Calculated properties

Task: estimate the r²SCAN result for interstitial Li in TaN (P-6m2) (remark: a structure wasn't relaxed in its final electronic state).
Answer: Li magnetic moment 0 Bohr magnetons, V_rel 5.7 Å^3 and shortest Li-N interatomic distance 1.74 angstrom